{"compound": "Ba4AgAu intermetallic", "space_group": "P4/mmm, tetragonal", "method": "r2SCAN", "Im ε_inter at ħω = 3 eV": 4.1, "Im ε_inter at ħω = 5 eV": 3.8}
{"compound": "NaTl3Mn2Cl9 (sodium thallium manganese chloride)", "space_group": "P-3m1, trigonal", "method": "r2SCAN+U+rVV10", "E_form [eV/atom]": -1.4}